First-principles data

Formula & System & Theory & Remark & Result \\
\hline
amorphous InGaZnO4 & Ga atom (bonded to 4 O; 3.38 Å from the defect) at interstitial H (charge -1; as a hydroxyl; nearest metals Zn at 2.4 Å, Zn at 2.6 Å, In at 2.8 Å, In at 2.8 Å and In at 2.9 Å) & HSE06 on r²SCAN geometries & such values missed their lab check; a learned potential made the glass; it may ionize in a larger cell; metals trap two of the electrons, and in HSE06 such forms are almost never as stable as charge +1 & NQCC C_Q for Ga-71 11.3 MHz \\
amorphous Ga2O3 & Ga atom (bonded to 4 O; 3.60 Å from the defect) at interstitial H (charge -1; as H on metal; nearest metals Ga at 1.5 Å, Ga at 3.0 Å, Ga at 3.1 Å, Ga at 3.1 Å and Ga at 3.2 Å) & r²SCAN & such values missed their lab check; a learned potential made the glass; usually not the lowest form at this charge & NQCC C_Q for Ga-71 -24.1 MHz; asymmetry parameter η of the electric field gradient tensor 0.59 \\